First-principles data

Calculations on rhombohedral Fe$_8$MoTa$_3$ (R3m, No. 160) with DFT (r2SCAN) yield an atomic volume of 13.3 Å³ per atom.